Within r²SCAN, NbVW2O10 [#5] (remark: doubtful: the cell and its end members may not have kept one structure) is found to have an enthalpy of mixing ΔH_mix from the C2/c end members NbWO5 and VWO5 of -7.115 meV/atom.